Computed values

r²SCAN gives rhombohedral Cr$_3$SrRb$_2$H$_{12}$ in R$\bar{3}$m a ΔE$_f$ of -0.24 eV per atom.

r²SCAN gives tetragonal RhNi$_2$Nb$_2$ in P4/mbm an elastic tensor component C$_{11}$ of 376 GPa, an elastic tensor component C$_{12}$ of 156 GPa, an elastic tensor component C$_{13}$ of 175 GPa, an elastic tensor component C$_{33}$ of 333 GPa, an elastic tensor component C$_{44}$ of 99.9 GPa and an elastic tensor component C$_{66}$ of 126 GPa.